Calculated properties

Compound	System	Method	Remark	Result
a-In–Ga–Zn–O with cation ratio In:Ga:Zn = 2:1:3	In atom (bonded to 5 O at 2.08 to 2.42 Å), defect-free quenched configuration #4	r²SCAN	such values missed their lab check, which had only other elements; a learned potential made the glass	indium-115 quadrupolar coupling C_Q 265 MHz; quadrupole asymmetry parameter η 0.20
a-In-Zn-O (cation ratio In:Zn = 5:1)	In atom (bonded to 4 O and 1 H; to 4 O without the defect; 1.94 Å from the defect) at interstitial H (charge -1; as H on metal; nearest metals In at 1.8 Å, In at 1.9 Å, In at 2.1 Å, Zn at 3.1 Å and In at 3.4 Å)	HSE06 on r²SCAN geometries	such values missed their lab check, which had only other elements; a learned potential made the glass; the structure isn't a minimum in HSE06; usually not the lowest form at this charge	indium-115 quadrupolar coupling C_Q -196 MHz
amorphous In-Zn oxide (In:Zn = 1:2)	In atom (bonded to 6 O; 3.38 Å from the defect) at interstitial H (charge -1; as H on metal; nearest metals Zn at 1.6 Å, Zn at 1.9 Å, In at 2.2 Å, Zn at 3.0 Å and In at 3.4 Å)	LAK on r²SCAN geometries	such values missed their lab check, which had only other elements; a learned potential made the glass; usually not the lowest form at this charge	indium-115 quadrupolar coupling C_Q -205 MHz
a-In-Ga-O (cation ratio In:Ga = 1:1)	In atom (bonded to 6 O; 2.24 Å from the defect) at an O vacancy (charge +2; the missing O was bonded to 1 In and 2 Ga; nearest metals In at 2.2 Å, Ga at 2.4 Å, Ga at 2.8 Å, In at 2.9 Å and In at 3.4 Å)	LAK on r²SCAN geometries	such values missed their lab check, which had only other elements; a learned potential made the glass; includes a lasting rearrangement of the glass	indium-115 quadrupolar coupling C_Q 216 MHz
a-In-Zn-O (cation ratio In:Zn = 1:3)	In atom (bonded to 6 O; 3.99 Å from the defect) at interstitial H (charge -1; as H on metal; nearest metals Zn at 1.6 Å, Zn at 1.7 Å, Zn at 2.7 Å, In at 2.9 Å and Zn at 3.2 Å)	r²SCAN	such values missed their lab check, which had only other elements; a learned potential made the glass; usually not the lowest form at this charge; includes a lasting rearrangement of the glass	indium-115 quadrupolar coupling C_Q -202 MHz; quadrupole asymmetry parameter η 0.76
a-In-Ga-O (cation ratio In:Ga = 1:2)	In atom (bonded to 6 O; 2.46 Å from the defect) (the lower in coupling of 2 such) at interstitial H (charge +1; as a hydroxyl; nearest metals In at 2.5 Å, In at 2.5 Å, In at 2.7 Å, Ga at 2.7 Å and Ga at 2.7 Å)	r²SCAN	such values missed their lab check, which had only other elements; a learned potential made the glass; the sign means little, as η is near 1	indium-115 quadrupolar coupling C_Q -196 MHz; quadrupole asymmetry parameter η 0.93
In2O3 in the amorphous state	In atom (bonded to 6 O; 2.30 Å from the defect) at an O vacancy (charge 0; the missing O was bonded to 4 In; nearest metals In at 1.7 Å, In at 2.0 Å, In at 2.3 Å, In at 2.7 Å and In at 3.4 Å)	r²SCAN	such values missed their lab check, which had only other elements; a learned potential made the glass; the sign means little, as η is near 1	indium-115 quadrupolar coupling C_Q 196 MHz; quadrupole asymmetry parameter η 0.92
a-In-Ga-O (cation ratio In:Ga = 2:1)	In atom (bonded to 6 O; 3.76 Å from the defect) at an O vacancy (charge +2; the missing O was bonded to 1 In and 2 Ga; nearest metals Ga at 2.1 Å, In at 2.2 Å, Ga at 2.6 Å, Ga at 2.8 Å and In at 3.6 Å)	r²SCAN	such values missed their lab check, which had only other elements; a learned potential made the glass; includes a lasting rearrangement of the glass	indium-115 quadrupolar coupling C_Q -195 MHz; quadrupole asymmetry parameter η 0.16